CrFe3O6 (space group R3) was studied in DFT (PBE), where its calculated bandgap energy equals 0.38 eV.
Within DFT (PBEsol), CdF4Zn (space group Cmmm) (-3% strain along the [100] axis, no transverse cell relaxation) is found to have an average distance from each atom to its closest neighbor of 2.033 Å, a shortest F–neighbor distance in the first coordination shell of 1.944 Å and a maximum first-shell bond length around fluorine of 2.227 Å.
Within DFT (PBEsol), InAl7N8 (space group P3m1) is found to have a mean atomic volume of 11.0 A^3/atom.
Within PBE+D3(BJ), GaAl2PAs2 (space group I-4m2) is found to have a hole effective mass (harmonic mean over directions) of 0.226 m0, a Hill shear modulus of 42.85 GPa, a polycrystalline Young's modulus (Hill) of 108.5 GPa, an elastic stiffness c11 of 143.8 GPa and an elastic stiffness c12 of 31.21 GPa.